DFT results

1. CuNi₄AlP (P4/mmm), on the lattice of PdNi4AlP: r²SCAN+rVV10 density of electronic states g(E) within roughly 0.2 eV on either side of the Fermi level 0.421 states/eV per atom
2. Al3PAs2 (P63mc), -1% uniaxial strain along [1-100]: r²SCAN calculated band-gap energy 1.88 eV
3. Ti₂PS₂ (C2/m): r²SCAN+D3(BJ) a-axis length 5.947 Å, lattice parameter b 3.439 Å, lattice parameter c 8.783 Å, theoretical density 3.622 g/cm3, mean nearest-neighbour (NN) spacing 2.425 Å, average distance from P to its 6 nearest neighbors 2.473 Å
4. In₃BP₃As (Cm): HISS calculated band-gap energy 1.03 eV
5. Ni3AgN (Pm-3m): PBEsol V/N 10.7 Å^3/atom
6. PtZnIn₂ (P6₃/mmc): HSEsol V/N 18.6 Å^3/atom
7. Mg₅S₄Te (I4̄m2), +2.25% biaxial strain in the (001) plane, other dimensions held: HSE06 calculated band-gap energy 2.51 eV
8. Sn₄MgS₅ (R3̄m): MACE-MPA-0 (machine-learned potential) Hill shear modulus 22.37 GPa, E_Hill 59.61 GPa, C11 80.85 GPa, C12 39.47 GPa, C13 50.83 GPa, C33 94.59 GPa
9. Si₃GeO₈ (Pmmm): r²SCAN+D3(BJ) E_form -2.65 eV atom⁻¹
10. LiBa₂NbO₆ (Fm3̄m): vdW-DF-C09 (remark: doubtful: a missing or small moment may come from starting with too little spin, or none) density of electronic states g(E) within roughly 0.2 eV on either side of the Fermi level 1.247 states/eV per atom
11. Ge₃S₃SeTe₂ (P31m): r²SCAN+D3(BJ)-ATM density of electronic states g(E) within roughly 0.2 eV on either side of the Fermi level 0.464 states/eV per atom
12. TiWSi2 (Pmn21): rSCAN calculated band-gap energy 0.00 eV
13. Cs₂Te₅ (C2/m), on the lattice of Rb2Te5: MS2 calculated minimum direct band gap 0.894 eV
14. Ba₃Y (Pmm2): r²SCAN density of electronic states g(E) within roughly 0.2 eV on either side of the Fermi level 1.595 states/eV per atom, Drude plasma energy ħω_p averaged over directions 2.141 eV, bulk resistivity × MFP, directional mean 28.97 10⁻¹⁶ Ω m²
15. NaYLuF₇ (Amm2): PBEsol lowest optical-branch frequency at the BZ center (negative for an imaginary mode) -94.61 cm⁻¹, direction-averaged optical dielectric constant 2.123, static refractive index n(0) averaged over directions 1.457
16. In2AlBN4 (I-4), +2% uniaxial strain along [110], other dimensions held: TASK calculated band-gap energy 2.08 eV
17. CsAuTeSe₂ (C2/c): PET-OMat-S (machine-learned potential) E_form -0.51 eV atom⁻¹
18. In₄GaAs₃Sb₂ (R3m), +1.5% biaxial strain in the (11-20) plane, other dimensions held: r²SCAN mean nearest-neighbour (NN) spacing 2.680 Å, minimum first-shell coordination distance d_min of In 2.661 Å, distance from indium to the furthest atom in its first coordination sphere 2.867 Å
19. ScLa (P3̄m1): HSE06 V/N 31.5 Å^3/atom
20. CaMgAl₂ (Fm3̄m): MS0 V/N 22.1 Å^3/atom
21. Mn₃Pb (Fm3̄m): LDA (remark: not the ground state) calculated band-gap energy 0.00 eV
22. Ga3AlSb3As (Pm): r²SCAN frequency of the highest optical mode at Γ in the computed cell 333.7 cm⁻¹, energy relative to the composition-weighted average of Ga₃AlSb₄ and Ga₃AlAs₄ in their Amm2 forms 28.37 meV/atom
23. In₃Al₂N₂As₃ (R3m): r²SCAN E_form -0.21 eV atom⁻¹
24. HfNiBi (F4̄3m), -3% biaxial strain in the (110) plane: r²SCAN lowest optical-branch frequency at the BZ center (negative for an imaginary mode) 127.5 cm⁻¹
25. GaAl4SbAs4 (Imm2), at 6 GPa: PET-OMAD-S (machine-learned potential) V/N 22.1 Å^3/atom
26. Sr₃Ga₂O₆ (I4/mmm): HSE06 V/N 13.6 Å^3/atom
27. ZrPd4Pt4 (Cm): HSE03 calculated band-gap energy 0.00 eV
28. K2CdThTe2S2 (P2/m): HSE06 orientationally averaged effective hole mass (harmonic average) 0.426 m_0
29. FeP2 (I4/mcm): HSE06 lowest optical-branch frequency at the BZ center (negative for an imaginary mode) 157.6 cm⁻¹
30. CoGeN₂ (P6₃/mmc): HSE06 calculated band-gap energy 0.00 eV
31. PbCd₄SeTe₄ (I4/mmm): rev-vdW-DF2 V/N 29.1 Å^3/atom
32. Mg₄TeSe₃ (Pm3̄m), +2% biaxial strain in the (111) plane, other dimensions held: PBEsol+D3(BJ)-ATM (remark: without LO-TO splitting) highest optical phonon frequency at Γ 273 cm⁻¹